Calculated properties

InBi₂AsTa₄O₁₆ (P1) was studied in hybrid DFT (HSE06) (remark: doubtful: it includes the strain energy of another functional's geometry), where its energy of mixing from InBiTa2O8 and BiAsTa2O8 in the P-1 structure equals 10.08 meV/atom.